| compound | case | method | remark | reaction energy of filling the O vacancy (negative if favourable) (from ½F2, charge 0 when empty and +1 when filled, Fermi level at the conduction band minimum) [eV] | reaction energy of filling the O vacancy (negative if favourable) (from ½F2, charge +2 when empty and +1 when filled, Fermi level at the conduction band minimum) [eV] |
|---|---|---|---|---|---|
| one F atom replacing one O atom in amorphous Ga-Zn oxide (Ga:Zn atomic ratio 1:5) | O site, first coordination shell in the undefected structure: 2 Ga (1.80, 1.82 Å) + 1 Zn (1.96 Å) | r2SCAN | a learned potential made the glass; not checked against measurements; one site in one model; a lower form of another sort isn't counted | -3.77 | -4.75 |